Calculated properties

[derived from spin-polarised G0W0@HSE06] SrCrO2 (space group P4/mmm), start: HSE06: G₀W₀ quasiparticle gap opening relative to HSE06 = 0.09 eV
[a study of an altermagnet's splitting in HSE06 (with r²SCAN+rVV10's k-mesh correction)] CuCl2 (space group Pca21): HSE06 mean altermagnetic band splitting = 0.011 eV
[DFT (r2SCAN)] GdB2C2 (space group P4/mbm): V/N = 10.5 Å3/atom
[DFT (r2SCAN)] Ag1 Cl6 Cs2 K1 (space group Fm3̄m): V/N = 32.3 Å3/atom
[r²SCANh] rock-salt barium sulfide: calculated direct gap Eg^dir = 3.28 eV, ρ_calc = 4.24 g/cm3, formation energy ΔEcp relative to the most competing phases = -339 meV per atom; vs experiment: smallest direct gap = 3.94 eV (NaCl type, single crystal, 2 K, direct gap at X point), density = 4200 kg/m³, or 4.2 g/cm³ (298 K)
[hybrid DFT (HSE06)] K1 S3 Ta1 (space group P2₁/m): calculated energy band gap = 1.30 eV
[r²SCAN+rVV10] Br6 I1 Ir3 Te1 (space group R3m): ΔEf = -0.32 eV/atom
[DFT (r2SCAN)] As1 Cr1 Mn1 (space group P4/nmm): V/N = 15.6 Å3/atom
[hybrid DFT (HSE06)] Ag2 Cd1 Po4 Si1 (space group I4̄): calculated energy band gap = 0.11 eV
[DFT (PBE)] Cs1 F4 Li3 (space group P6̄2c): ΔEf = -2.86 eV/atom
[r²SCAN+U] Ag3NiCl8 (space group R-3): net spin moment = 0.00 μB per atom
[r²SCAN+rVV10] Eu1 H1 I1 (space group P4/nmm): ρ_calc = 6.30 g/cm3, formation energy ΔEcp relative to the most competing phases = -39 meV per atom, E_coh = 3.41 eV/atom
[DFT (PBE)] Br6 La1 Rb3 (space group R3̄c): calculated direct gap Eg^dir = 3.99 eV
[PBEsol+DMFT at 600 K, paramagnetic] Cl1 Cr1 Se1 (space group I4₁md), double counting: following, kelvin: 600: DMFT-calculated electronic gap of the paramagnet = 1.4 eV, DMFT long-time local moment along one axis in the paramagnetic state, maximum over sites = 3.2 μB, largest DMFT instantaneous local moment m_inst along the spin quantisation axis = 3.44 μB
[r²SCAN+U] Li2 Mn1 Ni1 O4 (space group P2/m): ρ_calc = 4.62 g/cm3, formation energy ΔEcp relative to the most competing phases = 37 meV per atom
[DFT (r2SCAN)] Ca1 Na1 S3 Y1 (space group Imm2): net spin moment = 0.00 μB per atom
[DFT (r2SCAN)] Cr3 O16 Se9 Si11 (space group P3̄m1): calculated energy band gap = 1.54 eV
[DFT (r2SCAN)] SbTeCl (space group P3m1): ΔEf = -0.53 eV/atom
[constrained RPA (on r²SCAN's bands without spin)] Cs2 Cu1 F6 Hg1 (space group I4/mmm), bands: r2scan: Hubbard parameter U of the frontier d bands in the constrained random-phase approximation = 4.1 eV, cRPA U/W ratio of the frontier d bands = 12.30, ratio of the intersite electron-transfer energy cost to the hopping-induced orbital broadening = 11.95
[DFT (PBE)] Rb2LiAlSb2 (space group P-4m2): calculated energy band gap = 0.00 eV
[hybrid DFT (HSE06)] Cd1 Li2 S4 Si1 (space group I4̄): V/N = 20.9 Å3/atom
[r²SCAN+U fit to orders] CoFe3O6 (space group Cm), transition: Curie: mean-field Curie temperature from energy mapping = 958 K, paramagnetic Curie temperature θp by total-energy mapping of magnetic orders = -1311 K
[r²SCAN+rVV10] PoTe2 (space group P-3m1): calculated energy gap of a single layer in vacuum = 1.18 eV
[r²SCAN+rVV10] sodium triborate (NaB₃O₅) (space group C222₁): ρ_calc = 2.62 g/cm3, formation energy ΔEcp relative to the most competing phases = 24 meV per atom, E_coh = 6.37 eV/atom; vs experiment: (Na2O)0.25(B2O3)0.75 (alloy, amorphous): density = 2.266 g/cm³ (annealed glass, batch composition, Archimedes in kerosene)